According to HSE06, the neutral point defect Vac_Ca (next to 12 Al, 1 Ca and 3 La) in Al8 Ca3 La1 in R3m (48-site supercell, all Δμ = 0 relative to the elemental phases) (remark: doubtful: it includes the strain energy of another functional's geometry) has a ΔEf of 1.80 eV.
At the AM05 level, Ag1 Co2 S4 in I4₁/amd shows a DOS near EF (about ±0.4 eV) of 0.531 states/eV per atom.